| Compound | Space group | Case | Theory | Remark | Result |
|---|---|---|---|---|---|
| gas-phase ligand-exchange reaction HfI$_4$ + In(CH$_3$)$_3$ → Hf(CH$_3$)I$_3$ + In(CH$_3$)$_2$I | - | - | r2SCAN-D4//ωB97X-D3(BJ) | not checked against measurements | enthalpy of the singlet transition state for step 1 of 2 relative to the separated reactants at 298 K -13.8 kJ mol⁻¹ |
| anion-substituted wurtzite Al$_{0.75}$Sc$_{0.25}$N with 2.08 C and 2.08 O atoms per 100 anion sites | - | stress-free, one quasi-random Al36Sc12CN46O cell, uniform polarization reversal through the layered hexagonal structure | r2SCAN+rVV10 | - | mean anion displacement between the two polarization states, relative to the cations 1.055 Å; effective anion charge averaged over the switching path -3.00 e |
| N1 Ti1 | Fm$\bar{3}$m | vacancy-assisted Ca migration, on Ti's site, paired with a vacancy of Ti | PBEsol on r2SCAN geometries | the same calculation in r2SCAN missed its lab check | Q at fixed vacancy concentration 3.84 eV |
| Al1 Cu3 | Pmmn | freestanding NW (wire axis ∥ [001], D = 0.49 nm), with the a axis shorter than b, 7 atoms per repeat, as Al2Cu5 | RPBE on rescaled r2SCAN geometries | not checked against measurements; partly reconstructed from the ideal cut; run without spin, though it may be magnetic | E − E$_{bulk}$ per atom (0 K, μ of excess atoms set to that of metallic Al) 0.949 eV/atom; 0 K surface excess energy per nominal area with a metallic Al reservoir for off-stoichiometric atoms 1.48 J/m^2 |
| amorphous In-Ga-O with In:Ga = 1:1 | - | mean spectrum of 64 random O atoms, defect-free, 1 eV broadening, energy scale calibrated to ZnO's measured peak | r2SCAN with half a core hole | such values missed their lab check; a learned potential made the glass | E$_{onset}$ (O K-edge, σ = 0.25 Mb) 531.91 eV; center of mass of the O K-edge XAS spectrum between 528 and 548 eV 538.85 eV; photon energy of the 1st of 2 absorption maxima at the oxygen K edge 534.9 eV; O K-edge XAS peak position (peak 2 of 2) 538.3 eV |
| amorphous In-Zn oxide (In:Zn = 1:5) | - | O atom (neighbours Zn at 1.98 Å (which has 4 O), Zn at 2.00 Å (4 O), In at 2.08 Å (5 O), In at 2.29 Å (6 O)), defect-free, quenched sample 5, 1 eV broadening, energy scale calibrated to ZnO's measured peak | LAK with a full core hole on r2SCAN geometries | not checked against measurements; a learned potential made the glass | peak absorption cross section at the oxygen K edge (1st peak out of 2) 0.80 Mb; O K-edge XAS peak cross-section (peak 2 of 2) 1.04 Mb |
| bare monoclinic-phase HfO$_2$ (001) substrate | - | C atom (bonded to 2 C and F) of intact adsorbed hexafluorobutadiene, coverage 0.95 per nm² | r2SCAN on r2SCAN+rVV10 geometries | the surface is metastable, as it has a lower form; at best metastable, as a reacted form is lower; a bond of the surface opens | ground-state partial charge on C from Bader analysis 0.61 e; Q$_{Bader}$ of C (final state, incl. core-hole charge) -0.64 e; adsorbate's uptake of Bader electrons in response to core ionisation (overstates the charge transfer) 0.22 |
| adsorbate-free Ru(0001) | - | band of the rock of CH3 bonded to N (the highest in wavenumber of 3 such; one mode per cell) at the reacting site before the step NMe2* → NMe* + CH3* (earlier: NMe2 is adsorbed alone), 1.0 nm² cell | DFT-PBEsol | such values missed their lab check in r2SCAN+rVV10 | vibrational frequency in the harmonic approximation 1159 1/cm |
| bilayer of a-ZrO$_2$ on top of a-Al$_2$O$_3$ | - | O atom (bonded to 3 Zr at 2.06 to 2.11 Å; 3.5 Å from the defect's centre; 4.9 Å into the amorphous ZrO2 from the interface) at interstitial H (charge +1; 5.1 Å into the amorphous ZrO2 from the interface) in a stack | DFT-HSE06 | one small model of the interface; includes a wider rearrangement of the stack | ground-state IAO charge of O -0.78 e |
| Si1 Ti1 | Pnma | I diffusing interstitially, at rest I takes a site of Si and pushes that atom out, in the fastest direction, along [100], under 1 bar of I2, as if the solution stayed dilute and no compound formed | RPBE + harmonic transition-state theory on rescaled r2SCAN geometries and vibrations | not checked against measurements; the lowest interstitial has a host atom off its site, which may take a high barrier to reach; in the undisturbed crystal it would dissolve less, bind to vacancies much more strongly and perhaps move faster; the small cell strains the interstitial, raising its energy; the small cell strains the saddle, raising its energy; one saddle of the network is mostly a move of host atoms, with an assumed prefactor | log10 permeability in atoms/(m·s) at 100 °C -116.6; log10 permeability in atoms/(m·s) at 400 °C -56.8; log10 permeability in atoms/(m·s) at 800 °C -29.1 |
| HNMe2 adsorbed on bare tetragonal W2N(001), of the β-Mo2N type | - | coverage 0.68 per nm², intact | r2SCAN+rVV10 | this method missed its lab check; the surface is metastable, as it has a lower form | binding energy to the surface (negative if bound) -1.81 eV |
| amorphous mixed oxide of indium, gallium and zinc in the atomic proportions 1:1:2 | - | nearest metal to an H on metal at an O vacancy holding one H (charge +1) | HSE06 ΔSCF on r2SCAN geometries | not checked against measurements; a learned potential made the glass; some sites include a lasting rearrangement of the glass | intersite spread in the chemical shift of the Ga 2p photoelectron binding energy (1σ, restricted to the 9 sites where that atom is Ga) 0.20 eV; intersite spread in the chemical shift of the Zn 2p photoelectron binding energy (1σ, restricted to the 12 sites where that atom is Zn) 0.24 eV |
| Pd_Mo in free-standing monolayer 2H-MoS$_2$ | - | - | rev-vdW-DF2 | such values missed their lab check | (0/1-) CTL above the VBM 1.34 eV; (0/1-) CTL below the CBM 0.38 eV |
| amorphous form of Ga$_2$O$_3$ | - | O atom (neighbours Ga at 1.87 Å (which has 4 O), Ga at 1.90 Å (5 O), Ga at 1.96 Å (4 O); 2.37 Å from the defect) at interstitial H (charge -1; as H on metal; nearest metals Ga at 1.7 Å, Ga at 1.9 Å, Ga at 2.8 Å, Ga at 3.2 Å and Ga at 3.3 Å) | HSE06 ΔSCF on r2SCAN geometries | not checked against measurements; a learned potential made the glass; usually not the lowest form at this charge; without the cell's charged background, about 0.2 eV higher per unit of positive charge | O 1s core-level shift (CLS) from the mean O binding energy in the pristine film -0.96 eV |
| bixbyite In$_2$O$_3$ | Ia$\bar{3}$ | Ag at the In position, charge +1, spin 1/2, on the In site with 6 O at a mean 2.18 Å, about Ci symmetry, nucleus: In with 6 O at 2.12 to 2.26 Å, 3.37 Å from the atom with the most spin, mean of 2 alike | DFT-HSE06 | - | ∫(ρ↑ − ρ↓) dV over the atom's Voronoi cell -0.002 electrons; s-orbital spin population in the atom's PAW sphere -0.002 electrons; p-projected spin magnetization within the atom's PAW sphere -0.002 electrons |
| amorphous Ga-Zn-O with Ga:Zn = 1:1 | - | Ga atom (bonded to 4 O; 3.35 Å from the defect) at an O vacancy (charge +2; the missing O was bonded to 2 Ga and 1 Zn; nearest metals Ga at 1.8 Å, Zn at 2.5 Å, Ga at 2.6 Å, Ga at 2.7 Å and Ga at 3.4 Å) | LAK on r2SCAN geometries | such values missed their lab check; a learned potential made the glass; includes a lasting rearrangement of the glass; the sign means little, as η is near 1 | ⁷¹Ga QCC (C_Q) -18.4 MHz |